DFT results

compound & space group & theory & ⟨ε$_{2}$^inter⟩ (800–2500 nm) \\
\hline
Al$_{2}$IrZr$_{6}$ & P-62m & DFT-r2SCAN & 31 \\
CuMgSi & Imm2 & DFT-r2SCAN & 15 \\
Fe$_{2}$P$_{2}$Sc & I4/mmm & DFT-r2SCAN & 27 \\
MgSc$_{2}$Y$_{3}$ & P4/mmm & DFT-r2SCAN & 33 \\